Calculated properties

(110) surface of silicon with every outermost atom terminated by a single hydrogen atom, etch step (*Si)(*SiH)2Si(CH3) + HF(g) → (*Si)(*SiH)SiF(CH3) + *SiH2 (HF breaking the Si-Si chain bond), A_cell = 1.25 nm²; HSE06-D3(BJ)//r2SCAN+rVV10 with a ωB97M-V cluster correction (remark: r2SCAN+rVV10 missed its lab check on barriers); activation barrier (from the adsorbed state): 2.23 eV; transition-state energy (relative to the separated reactants): 2.08 eV; reverse barrier: 1.95 eV
α-cristobalite SiO2(101) surface with 4.9 single silanol groups/nm², reaction O-H* + Al(OMe)3 → O-Al(OMe)2* + MeOH (first ligand exchange), A_cell = 1.63 nm²; r2SCAN+rVV10 (remark: this method missed its lab check on barriers); activation barrier (from the adsorbed state): 0.25 eV; transition-state energy (relative to the separated reactants): -1.72 eV; reverse barrier (from the adsorbed products): 1.03 eV; overall barrier (largest rise from any state to a later one, desorption included): 1.17 eV